Simulation summary

DFT-PBE predicts that BaAl4Si3 (barium aluminum silicide) (P4/mmm) has a density of 3.144 g/cm3, an average nearest-neighbor distance of 2.689 Å, a cell parameter a of 4.345 Å, a unit-cell parameter c of 9.219 Å and a mean bond length between the Al site and its 11 nearest neighbours of 3.009 Å.